Simulation summary

formula & symmetry & case & method & density of electronic states g(E) within roughly 0.2 eV on either side of the Fermi level [states/eV per atom] & strain energy E$_{s}$ [meV per atom] & average in-plane normal stress (+ tensile, − compressive) [GPa] \\
\hline
Ge$_{3}$Si$_{6}$C & R3m & +1% biaxial strain in the (0001) plane & GGA-PBEsol & 0.086 & 2.120 & 1.888 \\